Computed values

## Cu (space group Fm-3m), free-standing 0.62 nm thick (111) film, 3 atomic layers, with 9 Cl atoms/nm² adsorbed in an ordered layer on the top face, 300 K, current along [1-21]
PBEsol on rescaled r²SCAN geometries results
remark: not checked against measurements; the adsorbed atoms are so close that they probably repel and overlap
ballistic conductance per unit width at E − E_F = -0.2 eV: 9.17 G₀/nm
ballistic conductance per unit width at E − E_F = -0.1 eV: 8.81 G₀/nm
ballistic conductance per unit width at E − E_F = +0.1 eV: 9.35 G₀/nm
ballistic conductance per unit width at E − E_F = +0.2 eV: 9.60 G₀/nm

## reaction NbCp(CO)4* → Nb(cyclo[CCHCHCHCH])(CO)4* + H* on Si-terminated NbSi2(10-12)
harmonic transition-state theory on optB88-vdW//rev-vdW-DF2 results
remark: the same calculation in rev-vdW-DF2 missed its lab check on barriers; the surface itself rearranges; the barrier may be far too high, as the path may not begin at the reactant's lowest pose; only an estimate, as no saddle converged
log₁₀ of the forward rate constant k_f (s⁻¹) at 200 °C: 3.6
log₁₀ of the forward rate constant k_f (s⁻¹) at 300 °C: 5.0
log₁₀ of the forward rate constant k_f (s⁻¹) at 400 °C: 6.0
log10 of the reverse reaction rate per site in s⁻¹ at unit coverages and 300 °C: 2.9
log10 of the reactive sticking coefficient at 300 °C: -1.7

## ligand dissociation (Al(N(CH3)2)3Br* → Al(N(CH3)2)2Br* + N(CH3)2*) on the Al termination of Al3Ta(110)
harmonic transition-state theory on r²SCAN+rVV10//rev-vdW-DF2 results
remark: the same calculation in rev-vdW-DF2 missed its lab check on barriers; the barrier may be too low, as DFT didn't follow the whole path
log₁₀ of the forward rate constant k_f (s⁻¹) at 200 °C: 10.1
log₁₀ of the forward rate constant k_f (s⁻¹) at 300 °C: 10.5
log₁₀ of the forward rate constant k_f (s⁻¹) at 400 °C: 10.9
log10 of the reverse reaction rate per site in s⁻¹ at unit coverages and 300 °C: 0.0

## one Pd atom on free-standing pristine monolayer 1T-TiS2
RPBE on r²SCAN+rVV10 geometries results
remark: the same calculation in r2SCAN+rVV10 missed its lab check
adsorption energy at the most stable site, relative to the isolated atom (positive = bound): 2.51 eV
transition-state energy relative to the isolated atom, for passage through the sheet: -0.24 eV

## CdSe (space group P6_3mc), Be solute atom at an Cd lattice site near the I2 SF on (0001), charge 0
PBEsol on rescaled r²SCAN geometries (VASP) results
remark: not checked against measurements
ΔE_seg (site adjacent to the fault plane, nearest position, negative = segregation favored): -0.009 eV
ΔE_seg (most favorable site near the fault, negative = segregation favored): -0.019 eV

## dual cation-doped m-Hf0.5Zr0.5O2 (P21/c) with Al on 12.5% and Ge on 6.25% of cation sites and charge-compensating vacancies on 3.12% of O sites, stress-free, one quasi-random Hf13Zr13Al4Ge2O62 cell
r²SCAN+rVV10 results
remark: not checked against measurements; the polar phase is strongly distorted
total energy difference with respect to the polar Pca2_1 polymorph: -63.5 meV per formula unit

## gas-phase reaction Ge2H6 + H2O → GeH3(OH) + GeH4
ωB97M-V//PBE0-D3(BJ) results
remark: not checked against measurements; the barrier from the reactants' complex may be much higher
enthalpy of activation at 298 K (one step, relative to separated reactants): 189.1 kJ mol⁻¹
G_TS − ΣG(separated reactants) at 298 K and 1 bar, one step: 226 kJ mol⁻¹
G_TS − ΣG(separated reactants) at 500 K and 1 bar, one step: 252 kJ mol⁻¹
G_TS − ΣG(separated reactants) at 700 K and 1 bar, one step: 278 kJ mol⁻¹

## gaseous [GaH]2
PBE0-D3(BJ) results
dipole moment: 0.00 D
highest occupied molecular orbital (HOMO) energy: -5.62 eV
calculated HOMO–LUMO gap: 3.20 eV
E_ZPE: 26.8 kJ mol⁻¹
S°_298: 278 J/(mol K)
harmonic vibrational frequency of the most intense IR band: 985 cm-1